compound  symmetry  case  method  remark  result
amorphous InGaO_x (In/Ga = 1/1)  -  O atom (bonded to 1 In and 2 Ga; 2.65 Å from the defect) at interstitial H (charge -1; as a hydroxyl; nearest metals Ga at 2.3 Å, Ga at 2.6 Å, In at 2.6 Å, In at 2.9 Å and Ga at 3.1 Å)  r²SCAN  such values missed their lab check; a learned potential made the glass; metals trap two of the electrons, and in HSE06 such forms are almost never as stable as charge +1; includes a lasting rearrangement of the glass  ¹⁷O quadrupolar coupling constant C_Q 5.00 MHz; η (EFG) 0.45
a free-standing (111) film of 6 cation layers cut from monoclinic (P21/c) Hf0.5Zr0.5O2  -  Hf and Zr in alternate planes, bare, doped with 1 Ge for Hf per 49 Å² cell, dopants in the outermost cation layer  r²SCAN+rVV10  not checked against measurements; includes a lasting rearrangement of the host  energy to incorporate germanium from rutile-structured GeO2 while expelling monoclinic HfO2 0.220 eV per Ge; vacuum-level offset of the doped film minus that of the undoped film (dopant-side face relative to the opposite face) 0.39 eV
AlN(10-10):F,H (one F per top Al, one H per top N) with 1.1 N nm⁻² each swapped for 3 F  -  0.93 nm² cell  HSE06//r²SCAN+rVV10  a rebuilt layer, which a real surface needn't reach  change in vacuum level on surface modification, aligned to the potential in the slab interior 0.28 eV
rearranged form of amorphous Al2O3 with F, then modified (O replaced by 2 F: 1.8 per nm²)  -  recoil ejection of AlF from the surface, kick along the outward normal to the group AlF as a whole, which has 1 Al-O and 3 Al-F bonds to the surface and whose Al lies 1.46 Å below the highest atom, 1.11 nm² cell at 0 K, one trajectory after a recoil of 13.15 eV, the departing fragment being the kicked atoms with any ligands that hung on them, less any that have broken away  r²SCAN molecular dynamics  a learned potential made the glass  perpendicular kinetic energy of the ejecting fragment, t = 7.32 fs 11.43 eV; perpendicular kinetic energy of the ejecting fragment, t = 15.04 fs 8.47 eV; perpendicular kinetic energy of the ejecting fragment, t = 23.94 fs 5.53 eV; perpendicular kinetic energy of the ejecting fragment, t = 38.11 fs 2.40 eV; perpendicular kinetic energy of the ejecting fragment, t = 55.69 fs 1.53 eV; perpendicular kinetic energy of the ejecting fragment, t = 76.81 fs 1.05 eV
elementary step Si3H8* → SiH3SiH2SiH2* + H* on Mo3Si(110) (Si termination) with CO pre-adsorbed at 3.0 per nm²  -  1.35 nm² cell  optB88-vdW//rev-vdW-DF2  the same calculation in rev-vdW-DF2 missed its lab check on clean surfaces' barriers  activation barrier for the back reaction starting from separately adsorbed products 0.09 eV; transition-state energy relative to the gas-phase reactant -1.77 eV; transition-state destabilisation relative to the clean surface, both energies referenced to the gas (positive = less stable) 0.01 eV
Ge-H bond oxidation by aqueous HO2⁻ (SiGe cluster model GeH(SiH3)2-H)  -  3 further explicit waters, etchant at 1 mol/L, one-step oxidation  ωB97M-V/SMD//B3LYP-D4  this method missed its lab check; probably too high, as this functional overestimates saddles with a long O-O bond; ωB97M-V's barriers for Ge and SiGe are far above those from measured etch rates  ΔE‡_elec(gas) contribution to ΔG‡ (25 °C) 57.4 kJ mol⁻¹; contribution of implicit solvation to the free energy of activation at 25 °C 28.4 kJ mol⁻¹; ZPE correction to the activation free energy at 25 °C -3.2 kJ mol⁻¹; thermal enthalpy contribution to ΔG‡ at 25 °C 2.4 kJ mol⁻¹; contribution of the entropy of activation to ΔG‡ at 25 °C (−TΔS‡) 46.4 kJ mol⁻¹
clean β-Ga2O3(010) slab  -  Cl atom (bonded to 2 Ga of the surface) of reacted HfCl4 (split into Cl3Hf (on Ga and O) and Cl (on Ga)), coverage 0.73 per nm²  r²SCAN on r²SCAN+rVV10 geometries  the surface is metastable, as it has a lower form; other products may be lower  initial-state Bader charge of Cl (no core hole) -0.52 e; QTAIM charge of Cl in the presence of the core hole, including the hole's charge 0.10 e; increase in the adsorbate's Bader electron population with the core hole (an overestimate of the charge transfer) 0.30
monoclinic HfO2  -  defect pair of Hf-site Lu and the Li interstitial (Lu_Hf–Li_i), in its lowest form at each charge  HSE06  the supercell may bias an open shell's anisotropy; it may have changed its form; not checked against measurements  ΔEf (q = +1, EF = E_VBM) at a hydrostatic volume change ΔV/V0 = +1.5% -204 meV; change in defect formation energy at -1% strain under uniaxial stress along [100], charge state +1, Fermi level at the VBM 40 meV
amorphous InZnO_x (In/Zn = 2/1)  -  O atom (neighbours In at 2.02 Å (which has 4 O), In at 2.08 Å (5 O), In at 2.32 Å (6 O), In at 2.44 Å (6 O); 2.48 Å from the defect) at an O vacancy (charge +2; the missing O was bonded to 3 In; nearest metals In at 2.3 Å, In at 2.3 Å, In at 2.4 Å, Zn at 3.1 Å and In at 3.6 Å), 1 eV broadening, energy scale calibrated to ZnO's measured peak  r²SCAN with a full core hole  such values missed their lab check; a learned potential made the glass  O K-edge onset energy (σ = 0.25 Mb) 530.71 eV; O K-edge XAS centroid (528–548 eV) 538.11 eV; O K-edge XAS peak position (1st of 2 peaks) 534.0 eV; O K-edge absorption peak energy (2nd of 2 peaks) 538.3 eV
CoCp(CO)2 adsorbed on Si-terminated CoSi2(111) precovered with 8.1 H per nm²  -  1.49 nm² cell  rev-vdW-DF2  the layer has a lower arrangement that the search missed  net Bader charge of the adsorbate -0.93 e; adsorbate-induced work function change 0.33 eV; largest harmonic frequency of the adsorbed species 3128 1/cm
O interstitial near the interface of SiO2 on the (0001) and (000-1) faces of 4H-SiC, model 3  -  2.8 Å into the amorphous SiO2 from interface 1, the Si face, (0001), of 4H-SiC against SiO2, bonded to 2 Si at charge 0, bonded to 2 Si at charge -2  TASK  one site in one model; the defect moves or rebonds away from this site; the same calculation in HSE06 missed its lab check  thermodynamic charge-state transition energy (0/-1) measured from the valence band top of 4H-SiC 0.28 eV
one H2S molecule on free-standing monolayer h-BN with a ten-atom hole (two fused rings) whose 8 rim atoms each carry one H  -  the relaxed defect's two sides differ, and one is called the upper, at the transition state for passing through  HSE06-D3(BJ) on r²SCAN+rVV10 geometries  -  computed Γ-point energy gap Eg in a supercell with 94 sheet atoms 5.47 eV
amorphous InGaO_x (In/Ga = 1/5)  -  O atom (bonded to 3 Ga; 3.01 Å from the defect) at interstitial H (charge -1; as a hydroxyl; nearest metals Ga at 2.6 Å, In at 2.7 Å, Ga at 2.8 Å, Ga at 2.9 Å and Ga at 3.2 Å)  LAK on r²SCAN geometries  such values missed their lab check; a learned potential made the glass; metals trap two of the electrons, and in HSE06 such forms are almost never as stable as charge +1; includes a lasting rearrangement of the glass  ¹⁷O quadrupolar coupling constant C_Q 5.36 MHz
wurtzite BeO  -  O monovacancy (VO), net spin 0 μB at charge 0 and 1 μB at charge -1  r²SCAN  one charge is never the lowest (negative U); from an extrapolated curve; such barriers missed their lab check, and real ones can be far lower  classical thermal barrier for electron capture from the 1D configuration-coordinate model, starting charge state 0 0.07 eV; non-radiative electron-capture barrier by Marcus theory, starting from charge state 0 0.08 eV
VSi2  P6222  C trapped at a vacancy of V, C next to 4 Si and 1 V  r²SCAN  not checked against measurements  binding energy of interstitial carbon to the vacancy excluding ZPE (positive for attraction) 0.91 eV; binding energy Eb between the vacancy and the C interstitial (zero-point vibrations included, positive if binding is favourable) 0.90 eV
single interstitial Pd atom in a-W36Si14N50  -  relaxed from the largest voids, mean over sites  PBEsol on r²SCAN geometries  the same calculation in r2SCAN missed its lab check; a learned potential made the glass; an estimate, as the glass settled further at some sites; single hops understate the barrier to diffusion  solution energy at the saddle point of the lowest-barrier hop, relative to bulk Pd 1.31 eV
amorphous In-Ga-Zn oxide (In:Ga:Zn = 3:2:1)  -  In atom (bonded to 6 O and 1 H; to 6 O without the defect; 2.37 Å from the defect) at an O vacancy holding one H (charge -1; as H on metal; the missing O was bonded to 2 In and 1 Ga; nearest metals Ga at 1.7 Å, In at 1.8 Å, In at 2.2 Å, Ga at 3.1 Å and Ga at 3.4 Å)  r²SCAN  not checked against measurements; a learned potential made the glass; it may ionize in a larger cell; metals trap two of the electrons, and in HSE06 such forms are almost never as stable as charge +1; without the cell's charged background, about 0.2 eV higher per unit of positive charge; with the core hole its sign may differ  initial-state ΔBE(In 1s) vs. the In mean in the defect-free film -0.14 eV; initial-state contribution to the In 1s binding energy shift, referenced to the same atom with no defect present -0.02 eV
HfS2-supported PtSSe layer (Se-Pt-S bottom to top) in AbC AbC registry  -  sites lettered from the bottom, anions in capitals, strained to a common lattice  rev-vdW-DF2  not checked against measurements  out-of-plane potential difference (top minus bottom, in vacuum) -718.3 mV; rigid-layer shear (C) mode frequency 17.2 1/cm; interlayer breathing mode frequency in the rigid-layer approximation 28.9 1/cm
HBr-covered 4H-SiC(11-20) (3.7 HBr per nm², starting from the bare surface)  -  1.07 nm² cell  rev-vdW-DF2//r²SCAN+rVV10  r2SCAN+rVV10 missed its lab check on level shifts  change in vacuum level on surface modification, aligned to the potential in the slab interior 0.22 eV
interstitial O near the interface of amorphous Al2O3 on bixbyite In2O3(001)  -  2.7 Å into the amorphous Al2O3 from interface 2, bonded to 1 Al + 1 In + 1 O at charge +2, bonded to 3 Al at charge -2, Fermi level at the VBM of bixbyite In2O3, against O2 molecules  HISS  one site in one model; the defect moves or rebonds away from this site; its depth differs with its charge; not checked against measurements  defect formation energy in charge state -1 4.20 eV
amorphous 1:3:2 indium-gallium-zinc oxide  -  Ga atom (bonded to 4 O at 1.81 to 1.90 Å), defect-free, quenched sample 6  LAK on r²SCAN geometries  such values missed their lab check; a learned potential made the glass  ⁷¹Ga quadrupolar coupling constant C_Q 22.8 MHz
manganese-doped wurtzite ZnO (8.33% of cation sites)  -  stress-free, one quasi-random Zn44Mn4O48 cell, uniform polarization reversal through the layered hexagonal structure  r²SCAN+rVV10  not checked against measurements; a structure has almost no gap, so the k-mesh may be too coarse  activation barrier for ferroelectric switching 98.9 meV per formula unit; reaction energy of polarization switching, E_final − E_initial, without dopant rearrangement 0.0 meV per formula unit
a Ga dangling bond (backed by three N) with added NH2 near the interface of SiO2 on the polar faces of GaN  -  0.6 Å into the GaN from interface 1, the Ga face, (0001), of GaN against SiO2  r²SCAN  one site in one model; the passivant also bonds to other atoms; its depth differs with its charge; this method missed its lab check  r(N-H) at charge 0 1.017 Å; harmonic N-H bond-stretching frequency, q = 0 3473 1/cm; anharmonic N-H stretch wavenumber, charge state 0 3323 1/cm; harmonic N-D stretch wavenumber at charge state 0 2538 1/cm; anharmonic fundamental N–²H stretch wavenumber, charge state 0 2457 1/cm
gas-phase dissociative electron attachment e⁻ + Ge(dmae)2 → Ge(dmae) + dmae⁻  -  dmae: 2-dimethylaminoethoxo  B2GP-PLYP-D3(BJ)//ωB97X-D3(BJ)  not checked against measurements  thermochemical threshold at 0 K 2.44 eV